HSE06 hybrid DFT run on BaAg2Pa2O7 [Immm] finished: calculated least direct gap = 2.88 eV, calculated band gap with spin-orbit coupling = 2.70 eV, calculated least direct gap with spin-orbit coupling = 2.70 eV
r2SCAN+rVV10 run on Fr3K2AgSb2 (francium potassium silver antimonide) [R-3m, #166] finished: formation energy = -0.52 eV per atom
r2SCAN+rVV10 run on intermetallic IrBi3 [Im-3, #204] finished: field gradient Vzz (Bi) = -35.7 ×10²¹ V/m², field gradient's asymmetry (Bi) = 0.75, quadrupole coupling size (Bi) = 364 MHz, highest NQR line (Bi) = 57.8 MHz
r2SCAN+rVV10 shifted to the HSE06 gap run on C14H13AgN2O10 [P-1, #2] finished: refractive index at long wavelengths = 1.75, electronic permittivity = 3.05, refractive index at 589 nm = 1.79, birefringence at long wavelengths = 0.255, birefringence at 589 nm = 0.284, Abbe number = 25
r2SCAN meta-GGA run on magnesium orthovanadate [Cmce, #64] finished: mean Bader basin volume (Mg) = 4.6 Å³, mean Bader basin volume (V) = 7.3 Å³, mean Bader basin volume (O) = 14.3 Å³
r2SCAN meta-GGA run on intermetallic LaPtAl [Pbcm, #57] finished: absorption of a small sphere in water (400 to 700 nm) = 18 μm²/μm³, absorption of a small sphere in water (700 to 1350 nm) = 5.0 μm²/μm³
r2SCAN+U run on CrTiO4 (chromium titanium oxide) [P21/c, #14] finished: elastic constant (C46) = -52.1 GPa
HSE06 hybrid DFT run on La6ZnSe5 (lanthanum zinc selenide) [C2/m, #12] finished: calculated band gap = 0.00 eV
r2SCAN+SOC run on C30H22Fe2N4O4 [P-1, #2] finished: valence spin splitting = 0.00 meV, valence spin splitting coefficient α = 0.00 eV Å, conduction spin splitting = 0.00 meV, conduction spin splitting coefficient α = 0.00 eV Å
r2SCAN+rVV10 run on Cs3Bi3SnS8 (cesium bismuth tin sulfide) [R-3m, #166] finished: formation energy = -0.85 eV per atom
r2SCAN meta-GGA run on intermetallic Ca3Pt2Ga2 [Pbcm, #57] finished: states at the Fermi level = 0.37 per eV per atom
r2SCAN shifted to the HSE06 gap run on Na4NpO4(OH)3·2H2O [P-1] finished: refractive index at long wavelengths = 1.65, electronic permittivity = 2.71, refractive index at 589 nm = 1.67, birefringence at long wavelengths = 0.154, birefringence at 589 nm = 0.168, Abbe number = 30
r2SCAN+rVV10 run on ordered Ba0.25Ca0.75Te [P63/mmc, #194] finished: bulk modulus = 39 GPa
r2SCAN meta-GGA run on Sr2Ga3Sn [Fmmm] finished: elastic constant (C44) = 26.1 GPa, elastic constant (C55) = 47.9 GPa, elastic constant (C66) = 27.5 GPa
r2SCAN meta-GGA run on Cr3Se3S [Cm, #8] finished: states at the Fermi level per eV per atom of its element (Cr 3d) = 0.36, states at the Fermi level per eV per atom of its element (Se 4p) = 0.14, states at the Fermi level per eV per atom of its element (S 3p) = 0.14
r2SCAN meta-GGA run on antiperovskite BiCa3N finished: electron density of states mass = 0.52 m_e, effective density of conduction states at 300 K = 9.3e+18 per cm³, distance to the next conduction band = 0.00 eV, hole mass = 0.28 m_e, hole density of states mass = 0.54 m_e, effective density of valence states at 300 K = 9.9e+18 per cm³
r2SCAN meta-GGA run on intermetallic RhPtCuIn [F-43m, #216] finished: interband ε2 (3 eV) = 11, interband ε2 (5 eV) = 6.9
r2SCAN meta-GGA run on LBO (LiB3O5) [Pna21] finished: electron mass (along a) = 0.85 m_e, electron mass (along c) = 0.93 m_e, electron mass (along b) = 0.96 m_e
r2SCAN+U run on K4Mn3F10 (potassium manganese fluoride) [I4/mmm, #139] finished: formation energy = -3.02 eV per atom
r2SCAN meta-GGA run on intermetallic Au8GaAl2 [C2/m, #12] finished: field gradient Vzz (Ga) = -10.4 ×10²¹ V/m², field gradient's asymmetry (Ga) = 0.66, quadrupole coupling size (Ga) = 42.9 MHz, highest NQR line (Ga) = 23.0 MHz, field gradient Vzz (Al) = -1.29 ×10²¹ V/m², field gradient's asymmetry (Al) = 0.83
r2SCAN meta-GGA run on intermetallic La2InGa4Al3 [P-4m2, #115] finished: field gradient Vzz (La) = 2.60 ×10²¹ V/m², field gradient's asymmetry (La) = 0.22, quadrupole coupling size (La) = 12.9 MHz, highest NQR line (La) = 2.76 MHz, field gradient Vzz (In) = -7.34 ×10²¹ V/m², field gradient's asymmetry (In) = 0.00
r2SCAN meta-GGA run on PaU2O8 (protactinium uranium oxide) [Pmma, #51] finished: electron density of states mass = 27 m_e, effective density of conduction states at 300 K = 3.6e+21 per cm³, distance to the next conduction band of its spin = 0.00 eV, hole density of states mass = 26 m_e, effective density of valence states at 300 K = 3.3e+21 per cm³, distance to the next valence band of its spin = 0.00 eV
r2SCAN meta-GGA run on Mg3Ga2S6 [R3] finished: electron effective mass = 0.40 electron masses
r2SCAN+rVV10 run on Ca2FeRuB2 (calcium iron ruthenium boride) [P-4m2, #115] finished: shear modulus = 36.1 GPa, Young's modulus = 85.6 GPa, Poisson ratio = 0.19, density = 3.81 g/cm³, hydrostatic bulk modulus = 43.3 GPa, universal anisotropy index = 1.6
r2SCAN meta-GGA run on Rb3Fr2AtO6 [C2/m, #12] finished: formation energy = -1.18 eV per atom
r2SCAN meta-GGA run on intermetallic V12FePt3 [Pmmm, #47] finished: states at the Fermi level per eV per atom of its element (V 3d) = 0.91, states at the Fermi level per eV per atom of its element (Fe 3d) = 0.61, states at the Fermi level per eV per atom of its element (Pt 5d) = 0.32
r2SCAN meta-GGA run on CaZn2As2 [P-3m1] finished: bulk over shear modulus = 1.59, longitudinal sound speed = 4.84 km/s, transverse sound speed = 2.83 km/s, mean sound speed = 3.14 km/s, Debye temperature = 340 K, minimum lattice thermal conductivity = 0.77 W/(m K)
r2SCAN meta-GGA run on Mg2ZnMoN4 (magnesium zinc molybdenum nitride) [I-42m, #121] finished: elastic constant (C11) = 192 GPa, elastic constant (C12) = 111 GPa, elastic constant (C13) = 113 GPa, elastic constant (C33) = 201 GPa, elastic constant (C44) = 83.2 GPa, elastic constant (C66) = 89.3 GPa
r2SCAN+rVV10 shifted to the HSE06 gap run on Cs4GaCl5 (cesium gallium chloride) [I4, #79] finished: refractive index at long wavelengths = 1.69, electronic permittivity = 2.86, refractive index at 589 nm = 1.72, birefringence at long wavelengths = 0.005, birefringence at 589 nm = 0.006, Abbe number = 28
r2SCAN+rVV10 run on Sr4OBr6 [P63mc, #186] finished: distance to the next valence band = 0.00 eV
r2SCAN+rVV10 shifted to the HSE06 gap run on SnAg2BaTe3S [P1, #1] finished: refractive index at long wavelengths = 2.90, electronic permittivity = 8.41, refractive index at 589 nm = 3.33, birefringence at long wavelengths = 0.266, birefringence at 589 nm = 0.569, onset of direct absorption at 1 per μm = 1.48 eV
r2SCAN+U run on CuSbO3F [P-1, #2] finished: mean spins with what they induce (Cu) = 1 μB